Computed values

According to DFT (r2SCAN), the 12 non-hydroxyl O atoms (those within 4 Å of the defect) at interstitial H (charge -1; as a hydroxyl; nearest metals Ga at 2.4 Å, Ga at 2.6 Å, Zn at 2.9 Å, In at 2.9 Å and Zn at 3.0 Å) in InGaZnO4 in the amorphous phase (remark: not checked against measurements; a learned potential made the glass; it may ionize in a larger cell; metals trap two of the electrons, and in HSE06 such forms are almost never as stable as charge +1; includes a lasting rearrangement of the glass; without the cell's charged background, about 0.2 eV higher per unit of positive charge) has a mean initial-state O 1s binding-energy shift (relative to the same atoms without the defect) of -0.09 eV.